Simulation summary

Task: estimate the r2SCAN+rVV10 with HSE06 band edges result for a silver-site vacancy (V_Ag) in tetragonal AgMg2GaTe4 [I-42m] (remark: further charges may be stable).
Answer: number of unpaired spins in charge state 0 1 and number of unpaired spins in charge state -1 0.00

Task: estimate the r2SCAN with HSE06 band edges result for an iron-site vacancy (V_Fe) in marcasite-type iron diphosphide (remark: further charges may be stable).
Answer: number of unpaired spins in charge state +2 0.00, number of unpaired spins in charge state +1 1 and number of unpaired spins in charge state 0 0.00

Task: estimate the r2SCAN+rVV10 with HSE06 band edges result for manganese at the calcium position (Mn_Ca) in rhombohedral SrCa8As6 [R-3] (at (0.0, 0.34, 0.78), Wyckoff 18f) (remark: further charges may be stable).
Answer: number of unpaired spins in charge state 0 5 and number of unpaired spins in charge state -1 4

Q: What does r2SCAN with HSE06 band edges give for manganese at the gallium position (Mn_Ga) in tetragonal AgHg2GaS4 [I-42m] (remark: further charges may be stable)?
A: The number of unpaired spins in charge state +2 is 2, the number of unpaired spins in charge state +1 is 3, the number of unpaired spins in charge state 0 is 4 and the number of unpaired spins in charge state -1 is 5.

Task: estimate the r2SCAN with HSE06 band edges result for a calcium-site vacancy (v_Ca) in orthorhombic Ca2VO4Cl [Pbcm] (Wyck. 4d, x/a = 0.36, y/b = 0.53, z/c = 0.25).
Answer: number of unpaired spins in charge state -1 1 and number of unpaired spins in charge state -2 0.00

Task: estimate the r2SCAN with HSE06 band edges result for magnesium at the lithium position (Mg_Li) in monoclinic Li4SeO5 [C2/c] (at (0.2, 0.34, 0.15), Wyckoff 8f).
Answer: number of unpaired spins in charge state +1 0.00, number of unpaired spins in charge state 0 1 and number of unpaired spins in charge state -1 0.00

Q: What does r2SCAN with HSE06 band edges give for lithium at the zinc position (Li_Zn) in orthorhombic ZnGaAlO4 [Imma] (remark: further charges may be stable)?
A: The number of unpaired spins in charge state 0 is 1 and the number of unpaired spins in charge state -1 is 0.00.

Q: What does r2SCAN with HSE06 band edges give for phosphorus at the silicon position (P_Si) in monoclinic Cu2MgSiSeS3 [Cm]?
A: The number of unpaired spins in charge state +1 is 0.00, the number of unpaired spins in charge state 0 is 1, the number of unpaired spins in charge state -1 is 0.00, the number of unpaired spins in charge state -2 is 1 and the number of unpaired spins in charge state -3 is 0.00.

Task: estimate the r2SCAN with HSE06 band edges result for a silicon interstitial (Si_i) in K2NiF4-type C2S.
Answer: number of unpaired spins in charge state +4 0.00, number of unpaired spins in charge state 0 0.00, number of unpaired spins in charge state -1 1 and number of unpaired spins in charge state -2 0.00

Q: What does r2SCAN with HSE06 band edges give for indium at the zinc position (In_Zn) in tetragonal AgZn2AlS4 [I-42m] (remark: further charges may be stable)?
A: The number of unpaired spins in charge state +1 is 0.00 and the number of unpaired spins in charge state 0 is 1.

Q: What does r2SCAN with HSE06 band edges give for a selenium-site vacancy (V_Se) in cubic ZnBe3Se4 [P-43m] (remark: further charges may be stable)?
A: The number of unpaired spins in charge state +2 is 0.00, the number of unpaired spins in charge state 0 is 0.00, the number of unpaired spins in charge state -1 is 1 and the number of unpaired spins in charge state -2 is 0.00.

Task: estimate the r2SCAN with HSE06 band edges result for a tin-site vacancy (V_Sn) in tetragonal Cu2HgSnS4 [I-42m].
Answer: number of unpaired spins in charge state +2 0.00, number of unpaired spins in charge state +1 1, number of unpaired spins in charge state -1 1 and number of unpaired spins in charge state -2 0.00